DFT results

Crystal; Symmetry; Case; Method; Remark; Calculated band gap [eV]
orthorhombic Nb2TiVO8(100) surface; No. 44; 10.0 Å thick; HSE06; doubtful: a label or description may not fit the structure that was computed; 1.04